Calculated properties

| Compound | Symmetry | Case | Method | Remark | Defect formation energy at the valence band maximum (q = +1) [eV] | Defect formation energy at the valence band maximum (q = 0) [eV] |
|---|---|---|---|---|---|---|
| RbBSe₃ | No. 14 | S incorporated on the Se sublattice (S_Se), site 4e at 0.04 0.69 0.86, in the growth that favours it most | r2SCAN+rVV10 with HSE06 band edges | further charges may be stable | 0.00 | 0.02 |